DFT results

With r2SCAN+rVV10, we obtain for a substrate-free ZrO2 film 4 cation layers thick, cut parallel to the (110) plane of the tetragonal P42/nmc crystal (3.6 x 3.6 x 5.2 Å reference cell for hkl, uncovered surfaces, symmetry kept fixed) (remark: not checked against measurements; keeps its phase only while its symmetry is held) an effective coordination number in cation layer 1 (counted from the surface, mean of both faces) of 5.0 and an effective coordination number in cation layer 2 (counted from the surface, mean of both faces) of 6.1. Calculations on the 6-cation-layer free-standing (100) slab of C2/m θ-Al2O3 (2 HCl adsorbed per side per 33 Å², (2×1) surface unit cell, indices of the 11.8 × 2.9 × 5.6 Å bulk cell) with r2SCAN+rVV10 (remark: not checked against measurements) yield an effective coordination number in cation layer 1 (counted from the surface, mean of both faces) of 4.5, an effective coordination number in cation layer 2 (counted from the surface, mean of both faces) of 4.9 and an effective coordination number in cation layer 3 (counted from the surface, mean of both faces) of 4.9.